With RPBE//rev-vdW-DF2, we obtain for the dissociation of adsorbed CH3CH2CH2C into adsorbed CH3CH2CHC and H on Ru(10-11) (remark: not checked against measurements) a reaction energy at infinite separation of the adsorbed species of 0.02 eV.
Calculations on SiCl3F(ads) → SiCl3(ads) + F(ads) on hexagonal MoSi2(10-11) (Si termination) with RPBE//rev-vdW-DF2 (remark: the reactant is unbound in this method, so this means little) yield an intrinsic activation energy of the surface step, from the adsorbed reactant of 1.21 eV.
With r²SCAN+rVV10, we obtain for Sr- and Mo-codoped o-ZrO2 (Pca2₁), Sr at 3.12% and Mo at 3.12% of the cation sublattice (stress-free, one quasi-random Zr30SrMoO64 cell) (remark: not checked against measurements) a unit-cell dimension a of 5.286 Å, a lattice parameter b of 5.074 Å and a lattice constant c of 5.099 Å.
With r²SCAN+rVV10, we obtain for the reaction [C5H7O2]* + Ru(tmm)(CO)3 → [C5H7O2]Ru(tmm)(CO)2* + CO (Ru(tmm)(CO)3 = tricarbonyl(trimethylenemethane)ruthenium) at a full inhibitor layer of acetylacetone (enol) (bound by Hacac + OH* → C5H7O2* + H2O; 2.8 per nm²) on Cu2O(100) with bridging OH at an areal density of 5.6/nm², standing in for copper's native oxide (1.43 nm² cell) (remark: not checked against measurements; an unconfirmed saddle) an apparent activation energy relative to the separated reactants of 1.77 eV and a transition-state energy relative to the adsorbed state of 2.19 eV.
Calculations on the reaction Cu(NH3)2* + 2 Cl* → Cu vacancy + CuCl2(NH3)2(g) at a top Cu atom (originally bonded to 4 Cl) on CuCl2(001) slab (1.67 nm² cell) with RPBE//r²SCAN+rVV10 (remark: not checked against measurements; a lower magnetic state may exist; a state may be metastable; its electronic state is in doubt) yield a desorption energy of the volatile etch product of -0.15 eV.
With ωB97M-V/SMD//B3LYP-D4, we obtain for the oxidation by H2O2(aq) combined with F⁻ of the silicon-germanium bond in the SiH2(GeH3)-GeH3 cluster used to model SiGe (3 further explicit waters, etchant at 1 mol/L, its parts already together, multistep oxidation) (remark: this method missed its lab check) a ΔG of the reactant complex vs. separated reactants (25 °C) of 22.5 kJ mol⁻¹, a relative Gibbs energy of TS1 (Si-O bond forming and H transfer, 25 °C, separated reactants taken as zero) of 72.0 kJ mol⁻¹, a relative Gibbs energy of the intermediate adduct (25 °C, separated reactants taken as zero) of 70.2 kJ mol⁻¹, a Gibbs free energy of TS2 (Ge–O bond formation, Si–Ge and O–O bond cleavage, H transfer) relative to the separated reactants at 25 °C of 107.4 kJ mol⁻¹ and a relative Gibbs energy of the post-reaction complex (25 °C, separated reactants as zero) of -404.8 kJ mol⁻¹.
Calculations on a C atom (in C5MoO5; bonded to O and Mo, and to 3 Co of the surface; one of 2 alike) of reacted Mo(CO)6 (split into C5MoO5 (on Co) and CO (on Co)) on uncovered (0001) face of cobalt (coverage 1.19 per nm²) with r²SCAN on r²SCAN+rVV10 geometries (remark: other products may be lower) yield a Bader effective charge of carbon in the ground state of 0.41 e, a final-state partial charge on C from Bader analysis, including the charge of the core hole of -0.29 e, a gain in QTAIM electron population of the adsorbate due to the core hole (exaggerates the charge transfer) of 1.16 and a spread of the C 1s initial-state shifts across like atoms (highest minus lowest) of 0.11 eV.
Calculations on the Σ33 (441)[1-10] symmetric tilt grain boundary in CsCl-type NiAl with r²SCAN (remark: not checked against measurements) yield a grain-boundary energy γ_GB of 1.355 J/m^2 and an excess volume per area, ΔV/A of 0.28 Å.
With r²SCAN-D4/SMD//B3LYP-D4, we obtain for the Ge–Ge bond-breaking reaction of NH4⁺/HF2⁻ with GeH2(GeH3)-GeH3, a cluster model for germanium, in water (3 further explicit waters, etchant at 1 mol/L, its parts already together, direct path with no adduct) (remark: this method missed its lab check; no saddle was found, so a constrained structure stands in for it; in ωB97M-V/SMD it lies below a neighboring minimum, so is no barrier from that side) a Gibbs free energy of TS1 (Ge–F formation, Ge–Ge cleavage and H transfer) relative to the separated reactants at 25 °C of 151.4 kJ mol⁻¹ and a relative free energy of TS2 at 25 °C (Ge-F bond formation, separated reactants taken as zero) of 150.1 kJ mol⁻¹.
Calculations on CH3C(CH)OH(ads) → CH3C(CH)O(ads) + H(ads) on CoAl(110) with mixed Al/Co termination with harmonic transition-state theory on rev-vdW-DF2 (remark: this method missed its lab check on barriers) yield a log₁₀ of the forward rate constant k_f (s⁻¹) at 200 °C of 10.3, a log₁₀ of the forward rate constant k_f (s⁻¹) at 300 °C of 10.8, a log₁₀ of the forward rate constant k_f (s⁻¹) at 400 °C of 11.1 and a log10 of the reverse rate coefficient in s⁻¹ per surface site at 300 °C, for unit coverages of the reacting species of 2.8.
With r²SCAN with half a core hole, we obtain for an O atom (neighbours Ga at 1.82 Å (which has 4 O), Zn at 1.93 Å (4 O), In at 2.11 Å (5 O)) in amorphous form of InGaZnO4 (defect-free, quenched sample 4, 1 eV broadening, energy scale calibrated to ZnO's measured peak) (remark: such values missed their lab check; a learned potential made the glass) a photon energy at which the O K-edge absorption cross section first reaches 0.25 Mb of 532.14 eV, an O K-edge absorption centroid position in the 528–548 eV window of 538.94 eV, an energy position of peak 1 of 3 in the O K-edge X-ray absorption near-edge structure of 536.4 eV, an absorption peak position E_peak at the O K edge (peak 2 of 3) of 541.9 eV and an oxygen K-edge NEXAFS peak position (3rd peak out of 3) of 544.6 eV.
Calculations on the reaction RhCp(CO)* → Rh(CO)* + (Cp)* on Al/Rh-terminated RhAl(110) with harmonic transition-state theory on RPBE//rev-vdW-DF2 yield a log₁₀ of the forward rate constant k_f (s⁻¹) at 200 °C of 2.2, a log₁₀ of the forward rate constant k_f (s⁻¹) at 300 °C of 4.1, a log₁₀ of the forward rate constant k_f (s⁻¹) at 400 °C of 5.5 and a log10 of the reverse rate coefficient in s⁻¹ per surface site at 300 °C, for unit coverages of the reacting species of 10.2.
Calculations on *AlClI2 → *AlClI + *I on theta-CuAl2(001) (Al-terminated) with harmonic transition-state theory on optB88-vdW//rev-vdW-DF2 (remark: the same calculation in rev-vdW-DF2 missed its lab check on barriers) yield a log₁₀ of the forward rate constant k_f (s⁻¹) at 200 °C of 10.7, a log₁₀ of the forward rate constant k_f (s⁻¹) at 300 °C of 11.1, a log₁₀ of the forward rate constant k_f (s⁻¹) at 400 °C of 11.4, a log10 of the reverse rate coefficient in s⁻¹ per surface site at 300 °C, for unit coverages of the reacting species of 11.2 and a log10 of the reactive sticking probability at 300 °C of 0.0.
Calculations on the reaction N-H* + HfCl4 → N-HfCl3* + HCl on (3 NH2 + 1 NH3) per 4 top Al atoms on AlN(0001) (1.00 nm² cell) with optB88-vdW//r²SCAN+rVV10 (remark: not checked against measurements; the polar slab has an unscreened field) yield a ΔE_r for forming the adsorbed products from the non-interacting reactants of -1.17 eV, a reaction energy to the fully separated products, referenced to the separated reactants of -0.70 eV and a by-product desorption energy of 0.47 eV.
With ωB97M-V//ωB97X-D3(BJ), we obtain for gaseous GeCl3(NHtBu) (name: (tert-butylamino)trichlorogermane) (remark: the ion is at best metastable) a cation relaxation energy (E_relaxed − E_neutral geometry) of -0.62 eV.
Calculations on WOCl4/Ge(100)-p(2×2), clean surface with buckled dimers (coverage 0.78 per nm², intact) with r²SCAN+rVV10 (remark: at best metastable, as a reacted form is lower in r2SCAN+rVV10) yield a shortest bond length between an W atom of the adsorbate and an Ge atom of the surface of 2.59 Å, a shortest bond length between an Cl atom of the adsorbate and an Ge atom of the surface of 2.35 Å, a largest change in W–Cl bond distance upon adsorption of 0.323 Å and a largest change in W–O bond distance upon adsorption of 0.032 Å.
With r²SCAN-D4/SMD//B3LYP-D4, we obtain for the oxidation of the Ga–P bond in the GaP cluster model Ga(OH)2(H2O)-PH2 by HO2⁻ in water (3 further explicit waters, etchant at 1 mol/L, multistep oxidation) (remark: this method missed its lab check; includes the metal's uptake of water; the metal may hold too few waters) a relative Gibbs energy of the post-reaction complex (25 °C, separated reactants as zero) of -390.6 kJ mol⁻¹.
Calculations on HI adsorbed on the N-terminated (10-11) surface of ε-TaN with detailed balance with unit sticking on rev-vdW-DF2 (remark: this method missed its lab check on binding energies; some starts fell apart, so it may be short-lived) yield a log10 k_des(200 °C) in s⁻¹ of 3.5, a log10 k_des(300 °C) in s⁻¹ of 5.5 and a log10 k_des(400 °C) in s⁻¹ of 6.9.
Calculations on an Al vacancy in AlAs (in its lowest form at each charge) with HSE (remark: the spin is unsure; not checked against measurements) yield a hydrostatic strain-induced shift in formation energy for charge state q = -1 at ΔV/V = -1.5%, with E_F at the valence band maximum of -64 meV, a hydrostatic strain-induced shift in formation energy for charge state q = -1 at ΔV/V = +1.5%, with E_F at the valence band maximum of 40 meV, a formation energy relative to the unstrained crystal at +2% biaxial strain in the (001) plane, most stable orientation, defect charge -1, Fermi energy at the valence band edge of -153 meV, a strain-induced shift in formation energy for the lowest-energy defect orientation, uniaxial stress along [110], -1% strain, q = -1, E_F = E_VBM of -94 meV and a strain-induced shift in formation energy for the lowest-energy defect orientation, uniaxial stress along [110], +1% strain, q = -1, E_F = E_VBM of -55 meV.
Calculations on gaseous Mo(OH)3 (name: trihydroxomolybdenum) with ωB97M-V//ωB97X-D3(BJ) yield an energy change on structural relaxation of the anion after vertical electron attachment of -0.20 eV.
Calculations on an N atom (bonded to 3 Al of the surface) of adsorbed atomic N on uncovered (111) face of aluminum (coverage 0.91 per nm²) with r²SCAN on r²SCAN+rVV10 geometries yield a Bader effective charge of nitrogen in the ground state of -2.29 e, a final-state partial charge on N from Bader analysis, including the charge of the core hole of -1.78 e and a gain in QTAIM electron population of the adsorbate due to the core hole (exaggerates the charge transfer) of 0.49.
Calculations on the fcc Cu(111) / B20 RhSi(001) junction (listed from the bottom up, matched at 15:4 surface cells, strained by up to 2.4%, each crystal's close-packed rows turned from the last one's by 6°) with r²SCAN + Landauer transport (remark: this method missed its lab check on sharp joins of pure metals; an idealized interface; sensitive to the cell, as the crystal has few channels) yield a specific resistance of 15.0 fΩ m², a mean electron reflection probability for incidence from the lower Cu of 95.7 %, a ⟨R⟩ from the top RhSi side of 46.9 % and a Landauer–Büttiker conductance per unit area of 0.04757 ×10¹⁵ S/m².
Calculations on the gas-phase reaction Ta(NEt)(NEt2)3 → Ta(NEt)(NEt2)2 + NEt2 with PBE0-D3(BJ) (remark: not checked against measurements) yield a bond dissociation enthalpy at 298 K of 368.6 kJ mol⁻¹ and a reaction entropy ΔS_r (298 K, 1 bar) of 215 J/(mol K).
With HSE06 + transition-state theory with r²SCAN prefactors, we obtain for oxygen vacancy (V_O) in amorphous indium gallium zinc oxide with In:Ga:Zn = 1:3:6 (154-atom sample no. 5) (remark: a learned potential made the glass; not checked against measurements) a trap-limited defect diffusivity at 100 °C as log10(D in cm²/s), E_F at the CBM, trapping in charge state 0 of -23.7, a trap-limited defect diffusivity at 200 °C as log10(D in cm²/s), E_F at the CBM, trapping in charge state 0 of -18.9, a trap-limited defect diffusivity at 300 °C as log10(D in cm²/s), E_F at the CBM, trapping in charge state 0 of -15.8 and a trap-limited defect diffusivity at 400 °C as log10(D in cm²/s), E_F at the CBM, trapping in charge state 0 of -13.7.
With r²SCAN+rVV10, we obtain for the reaction SiHCl3(g) → SiHCl2* + Cl* (dissociative adsorption; SiHCl2 goes to the Ge atom and Cl to the Si atom) at the two atoms of one dimer (bare Si and bare Ge) on otherwise hydrogen-covered Si0.75Ge0.25(001)-(2×1) surface, epitaxially strained to the Si lattice parameter (−1.0%) (2.36 nm² cell) (remark: this method missed its lab check on barriers; one random arrangement of the alloy) a forward reaction barrier from the adsorbed state of 0.24 eV, a TS energy vs. separated reactants of -0.14 eV, a barrier for the reverse reaction of 2.02 eV and an overall barrier height, largest energy difference between any state and a later, higher one of 0.24 eV.
Calculations on tetrakis(dimethylamido)hafnium adsorbed on a full inhibitor layer of bis(dimethylamino)dimethylsilane (bound by SiMe2(NMe2)2 → SiC6H17N2* + ½ H2; 1.2 per nm²) on clean (111) facet of Pt (1.67 nm² cell) with r²SCAN+rVV10 (remark: not checked against measurements) yield a molecular E_ads, negative for exothermic adsorption of -1.64 eV.
Calculations on NbF5 on the Si-terminated (10-12) surface of NbSi2 with rev-vdW-DF2 (remark: this method missed its lab check) yield an E_ads (negative if bound) of -0.71 eV and a reaction energy of formation from solid niobium, gaseous HF and gaseous H2 of -5.41 eV.
With ωB97X-D3(BJ), we obtain for gaseous MoCp2(NH2) (name: amidobis(cyclopentadienyl)molybdenum) a Hirshfeld partial charge on molybdenum of 0.41 e, a Hirshfeld partial charge on each cyclopentadienyl group of -0.09 e, a net Hirshfeld charge on the amido (NH2) group of -0.23 e, a Hirshfeld ρ_s(Mo) of 0.63, a Hirshfeld spin population on each cyclopentadienyl ligand of 0.08 and a sum of Hirshfeld atomic spin populations over the amido ligand of 0.21.
Calculations on Si on Hf's site next to a vacancy of O in HfSiO4 (I41/amd) (charge +2, Cs symmetry, local vibrational mode: the 3rd highest of 5, mostly of atoms other than the defect's Si, in a phonon gap) with r²SCAN yield a fractional contribution to the mode's kinetic energy from the larger contributor of 2 oxygen atoms 1.89 Å from the defect's silicon of 0.05 and a mode kinetic energy fraction on O at 1.89 Å from the defect Si atom (lower value of 2 such neighbors) of 0.04.
Calculations on an extra F atom in amorphous WSi2 (in one cell, at the most stable site, with nearby atoms Si 1.64, Si 2.47, Si 2.76 Å away, without zero-point energy) with PBEsol on rescaled r²SCAN geometries (remark: not checked against measurements; a most stable site has a host atom moved to another place, and a lower one may have been missed; a learned potential made the glass) yield a solution energy per atom at the energetically most favourable site, relative to F2(g) of -2.44 eV.
Calculations on polar orthorhombic (Pca21) Hf0.5Zr0.5O2 with La on 6.25% of the cation sites, compensating vacancies on 1.56% of the O sites and uncompensated vacancies on 1.56% of the O sites (stress-free, one quasi-random Hf15Zr15La2O62 cell, single domain, axis 1 the long one and 3 along the polarization as counted from fluorite) with r²SCAN+rVV10 (remark: not checked against measurements; the gap is narrow, which makes responses unsure) yield a piezoelectric modulus d33 of -3.0 pm/V, a piezoelectric modulus d31 of -2.2 pm/V, a piezoelectric modulus d32 of -3.1 pm/V, a piezoelectric modulus d15 of -3.2 pm/V, a piezoelectric modulus d24 of 6.7 pm/V and an effective d33,f of a film clamped by its substrate, along c of -4.74 pm/V.
With scalar-relativistic r²SCAN, we obtain for an isolated pair of neutral Ni and Rb atoms (lowest electronic state found) a highest occupied one-electron energy level at an internuclear separation of 0.6 Å of -2.45 eV, a highest occupied one-electron energy level at an internuclear separation of 0.7 Å of -2.69 eV, a highest occupied one-electron energy level at an internuclear separation of 0.8 Å of -2.69 eV, a highest occupied one-electron energy level at an internuclear separation of 0.9 Å of -2.83 eV, a highest occupied one-electron energy level at an internuclear separation of 1 Å of -2.96 eV and a highest occupied one-electron energy level at an internuclear separation of 1.1 Å of -3.02 eV.